Cu2MgGeSe4 [Pmn21] by an optimally tuned hybrid with spin-orbit coupling -> calculated bandgap 1.4 eV
AgTaO3 (silver tantalate) [R-3c] by HSE -> calculated bandgap 3.5 eV
LiNbO3-type zinc tin trioxide by HSE -> calculated bandgap 3.2 eV; vs experiment: band gap = 3.4 eV
PrTiSbO6 [P312] by HSE (remark: 4f levels left out) -> calculated bandgap 4.7 eV
Hf3TaN2 [Cmcm] by HSE -> calculated bandgap 0.0 eV
Ga2S3 (digallium trisulfide) [R-3c] by HSE -> calculated bandgap 1.6 eV; vs experiment: Ga2S3 (α): optical gap = 3.42 eV (77 K)
Hg8Cd7ReTe8S8 [P1] by r²SCAN -> calculated bandgap 0.0 eV
CaSiF6 [R-3] by GW (G₀W₀@r2SCAN) -> calculated bandgap 13.3 eV
CdInAsTe [R3m] by HSE -> calculated bandgap 0.3 eV
Y4PtSe3 [I4/mmm] by HSE -> calculated bandgap 0.0 eV
SnTa2O6 [Pnma] by an optimally tuned hybrid with spin-orbit coupling -> calculated bandgap 3.9 eV
PbIn2S4 [Pnma] by G0W0 with spin-orbit coupling -> calculated bandgap 2.2 eV